[GGA-PBEsol] barium orthotitanate (C2/m): calculated band gap = 3.81 eV
[an independent-particle absorption spectrum (r2SCAN, shifted to HSE06's gap)] Zr2SnO5 (P21/c): birefringence at 589 nm = 0.088, refractive index at 589 nm = 2.27, calculated height of the onset of absorption above the band gap = 0.20 eV
[HSE06 hybrid DFT] GeH3F (Cmc21): calculated band gap = 6.63 eV
[r2SCAN meta-GGA] SrAg (Cmcm), no spin: energy of formation = -0.29 eV per atom